First-principles data

With r2SCAN, we obtain for HfZr5C5 [C2/m] an orbital-resolved DOS at EF for Hf 5d (eV⁻¹ per Hf atom) of 0.15, an orbital-resolved DOS at EF for Zr 4d (eV⁻¹ per Zr atom) of 0.49 and an orbital-resolved DOS at EF for C 2p (eV⁻¹ per C atom) of 0.16.

With r2SCAN, we obtain for Zr6CoGa2H10 [P-62c] an orbital-resolved DOS at EF for Zr 4d (eV⁻¹ per Zr atom) of 0.38, an orbital-resolved DOS at EF for Co 3d (eV⁻¹ per Co atom) of 0.37, an orbital-resolved DOS at EF for Ga 4s (eV⁻¹ per Ga atom) of 0.007, an orbital-resolved DOS at EF for Ga 4p (eV⁻¹ per Ga atom) of 0.085 and an orbital-resolved DOS at EF for H 1s (eV⁻¹ per H atom) of 0.009.

Calculations on GaZn2Ni5 [No. 139] with r2SCAN yield a mean Bader effective charge QB of Ni of -0.18 e, a mean Bader effective charge QB of Zn of 0.23 e and a mean Bader effective charge QB of Ga of 0.42 e.

Calculations on Ni3Fe7 [No. 12] with r2SCAN yield a mean Bader effective charge QB of Fe of 0.16 e and a mean Bader effective charge QB of Ni of -0.37 e.

With r2SCAN+rVV10, we obtain for Co2PdTa4S12 [C2/m] a mean Bader effective charge QB of Co of 0.43 e, a mean Bader effective charge QB of Pd of 0.28 e, a mean Bader effective charge QB of Ta of 2.01 e and a mean Bader effective charge QB of S of -0.77 e.

With r2SCAN, we obtain for Pt3HfMg2 [No. 164] an unscreened Drude plasma energy of 5.84 eV, a smallest eigenvalue of the unscreened plasma frequency tensor of 5.73 eV, a position of the lowest plasmon resonance of 13.45 eV, a Q_LSP (−ε′/ε″) at 633 nm of 1.4, a solar absorptance of an opaque sample of 27 % and a luminous transmittance of a 10 nm thick film of 48 %.

Calculations on C19H15N2P [No. 2] with r2SCAN+rVV10 yield an atomic volume of 10.1 A^3/atom.

Calculations on Zn8IrMg3 [No. 160] with r2SCAN yield an imaginary dielectric function ε2 (interband only) at 3 eV of 20 and an imaginary dielectric function ε2 (interband only) at 5 eV of 5.8.